nitrogen-on-oxygen substitutional defect in InGaZnO₄ (amorphous), O site, original bond lengths 1.83 Å (Ga), 1.93 Å (Zn), 1.96 Å (Zn) by HSE06 (remark: a learned potential made the glass; not checked against measurements, and a related check on crystals missed; the RPA puts such levels lower in energy; one site in one model; includes a lasting rearrangement of the glass) → transition level ε(1+/1-) measured down from the CBM 1.05 eV